Computed values

Formula, Functional, Remark, Result
"single Mg adatom on Si(111), with one CH3 on each top Si atom", r2SCAN+rVV10, this method missed its lab check on barriers, hopping diffusion barrier E_hop along the lowest-barrier direction 0.003 eV
lone Ir adatom on 1.5% biaxially compressed Cu(111), DFT-PBEsol, not checked against measurements, hopping diffusion barrier E_hop along the lowest-barrier direction 0.097 eV
lone Ru adatom on two epitaxial Ni monolayers strained to the in-plane lattice of the underlying Co(0001), RPBE, not checked against measurements; the added element's arrangement is assumed, hopping diffusion barrier E_hop along the lowest-barrier direction 0.083 eV
one Ru adatom on surface-alloyed Ta(110) (top-layer atomic ratio Ru:Ta = 1:3), DFT-PBEsol, not checked against measurements; the added element's arrangement is assumed, hopping diffusion barrier E_hop along the lowest-barrier direction 0.820 eV; exchange-mechanism migration barrier of the adatom at the surface 0.746 eV
single Ru adatom on one layer of pseudomorphic Nb on Mo(110), RPBE, not checked against measurements; the added element's arrangement is assumed, hopping diffusion barrier E_hop along the lowest-barrier direction 0.563 eV
individual W adatom on a one-atom-thick Pd overlayer lattice-matched to its W(110) substrate, RPBE, not checked against measurements; the added element's arrangement is assumed, hopping diffusion barrier E_hop along the lowest-barrier direction 0.668 eV; exchange-mechanism migration barrier of the adatom at the surface 0.346 eV
lone Ir adatom on 1.5% biaxially compressed Rh(111), r2SCAN+rVV10, not checked against measurements; functionals disagree on its spin; the slab's magnetism may be an artefact, hopping diffusion barrier E_hop along the lowest-barrier direction 0.168 eV
single Cu adatom on a MoS2 monolayer, rev-vdW-DF2, the same calculation in r2SCAN+rVV10 missed its lab check on barriers, hopping diffusion barrier E_hop along the lowest-barrier direction 0.222 eV
single adsorbed Ir atom on Ir(111) surface-alloyed with Ru to 25% of the top layer, r2SCAN+rVV10, not checked against measurements; the added element's arrangement is assumed, hopping diffusion barrier E_hop along the lowest-barrier direction 0.383 eV
single Au atom adsorbed on clean AlN(10-10), DFT-PBEsol, the same calculation in r2SCAN+rVV10 missed its lab check on barriers, "hopping diffusion barrier E_hop along the lowest-barrier direction 0.409 eV; activation energy for surface diffusion by hopping, second-lowest-barrier direction 0.762 eV"
single Pt adatom on a WSe2 monolayer, rev-vdW-DF2, the same calculation in r2SCAN+rVV10 missed its lab check on barriers, hopping diffusion barrier E_hop along the lowest-barrier direction 0.499 eV
a single Ru adatom on two layers of pseudomorphic Ag on Ru(0001), r2SCAN+rVV10, "not checked against measurements; the adatom is metastable, as it's lower once it enters or rearranges the surface; the added element's arrangement is assumed", hopping diffusion barrier E_hop along the lowest-barrier direction 0.038 eV; exchange-mechanism migration barrier of the adatom at the surface 0.626 eV